Computed values

alpha-GaN, B–vacancy complex (B_Ga–V_Ga), charge -2, spin 1/2, about C1 symmetry, nucleus: Ga with 4 N at 1.93 to 1.99 Å, 1.99 Å from the atom with the most spin by HSE06 (remark: the isotropic part lacks core polarization) => ⁶⁹Ga principal hyperfine coupling constant (smallest in magnitude) -97.4 MHz, ⁶⁹Ga A-tensor eigenvalue of intermediate magnitude -100 MHz, ⁶⁹Ga principal hyperfine coupling constant (largest in magnitude) -104 MHz